GaN (gallium(III) nitride), P-for-N substitution complexed with Be in an interstitial position, charge +2, Cs symmetry, local vibrational mode: the 6th highest of 6, in a phonon gap
functional: r2SCAN meta-GGA
remark: its lab check passed, but had no case like this
isotopic shift in harmonic frequency on replacing ¹⁴N with ¹⁵N at a site 1.70 Å from the defect's Be: -5.5 1/cm

Ge (germanium), Al on a lattice site complexed with N on a lattice site, at the measured lattice, charge -2, Cs symmetry, local vibrational mode: the highest of 5, shared by the defect's N and Al
functional: r2SCAN meta-GGA
remark: the cell may be too small
Δω_harm (¹⁴N → ¹⁵N at the defect N): -17.6 1/cm

tungstenite (tungsten disulphide) in P6_3/mmc, N-for-S substitution complexed with a N-for-S substitution, 2H polytype, at the measured lattice, charge 0, Cs symmetry, local vibrational mode: the 2nd highest of 8, shared by the defect's N and N
functional: r2SCAN meta-GGA
harmonic wavenumber shift Δν for double ¹⁵N-for-¹⁴N substitution of the defect's two nitrogen atoms: -19.9 1/cm

hexagonal lanthanum(III) oxide in P-3m1, Y-for-La substitution complexed with H in an interstitial position, charge -1, Cs symmetry, local vibrational mode: the 3rd highest of 4
functional: r2SCAN meta-GGA
harmonic frequency shift on replacing the defect's hydrogen with deuterium: -157.1 1/cm
harmonic frequency ratio r = ω(H)/ω(D) for deuterium substitution of the defect's hydrogen: 1.263

m-zirconium oxide, Ca-for-Zr substitution complexed with a N-for-O substitution, charge +1, at a 3-fold site of O, C1 symmetry, local vibrational mode: the only one, mainly a stretch of O-N
functional: r2SCAN meta-GGA
remark: its lab check passed, but had no case like this
Δω_harm (¹⁴N → ¹⁵N at the defect N): -26.1 1/cm
¹⁶O → ¹⁸O isotope shift of the harmonic frequency for an O atom 1.25 Å from the defect N atom: -36.4 1/cm

AlAs (aluminum arsenide), Si-for-Al substitution complexed with a Si-for-Al substitution, charge 0, Cs symmetry, local vibrational mode: the 3rd highest of 6 found about its light atoms, mostly of atoms other than the defect's Si and Si, in a phonon gap
functional: r2SCAN meta-GGA
remark: its lab check passed, but had no case like this; the defect has a further local mode, which wasn't calculated
harmonic isotope shift for ²⁸Si → ³⁰Si at both Si atoms of the defect: -0.9 1/cm

ZnSe (zinc(II) selenide), In-for-Zn substitution complexed with a Li-for-Zn substitution, charge 0, Cs symmetry, local vibrational mode: the 3rd highest of 3, mainly a stretch of Se-Li
functional: r2SCAN meta-GGA
harmonic isotope shift for ⁷Li → ⁶Li substitution at the defect Li site: 27.6 1/cm

4H-silicon carbide, B-for-Si substitution complexed with a Sc-for-Si substitution, 4H polytype, charge 0, C1 symmetry, local vibrational mode: the 2nd highest of 3, mostly of atoms other than the defect's B, in a phonon gap
functional: r2SCAN meta-GGA
remark: its lab check passed, but had no case like this
isotopic shift Δν in the harmonic approximation (¹⁰B relative to ¹¹B at the B atom of the defect): 0.6 1/cm

GaP (gallium(III) phosphide), N-for-P substitution complexed with an O-for-P substitution, charge +1, Cs symmetry, local vibrational mode: the 5th highest of 6
functional: r2SCAN meta-GGA
remark: may lie within the host's longitudinal optical band
harmonic wavenumber shift Δν on substituting ¹⁸O for ¹⁶O at the defect's oxygen site: -17.5 1/cm

ZrSiO4 in I41/amd, P on Si's site next to interstitial H, charge 0, Cs symmetry, local vibrational mode: the highest of 5, mainly a stretch of P-H
functional: r2SCAN meta-GGA
remark: rough, as the stretch pulls hard on its neighbours
harmonic frequency shift on replacing the defect's hydrogen with deuterium: -738.0 1/cm
harmonic frequency ratio r = ω(H)/ω(D) for deuterium substitution of the defect's hydrogen: 1.397

HfZrO4 (HZO) in Pc, Si-for-Hf substitution complexed with a native O interstitial, polar orthorhombic phase, Hf and Zr in alternate (001) planes, charge -2, at a 3-fold site of O, C1 symmetry, local vibrational mode: the highest of 3 found about its light atoms, mainly a stretch of Si-O
functional: r2SCAN meta-GGA
remark: its lab check passed, but had no case like this
harmonic wavenumber shift Δν on substituting ¹⁸O for ¹⁶O at the defect's oxygen site: -22.5 1/cm
change in harmonic wavenumber when the defect's silicon-28 atom is replaced by silicon-30: -6.7 1/cm